First-principles data

ScAlO3 perovskite, gap: G0W0, wavelength: 193, thickness: 500
functional: G₀W₀@r2SCAN
calculated G0W0 band gap to which the spectrum is shifted: 7.66 eV

monoclinic Al2Ge5O13 (C2/c), gap: G0W0, wavelength: 589, thickness: 500
functional: G₀W₀@r2SCAN
calculated G0W0 band gap to which the spectrum is shifted: 5.75 eV

triclinic TlGa9(OH)10F20 (P-1), gap: G0W0, wavelength: 589, thickness: 500
functional: G₀W₀@r2SCAN
calculated G0W0 band gap to which the spectrum is shifted: 6.64 eV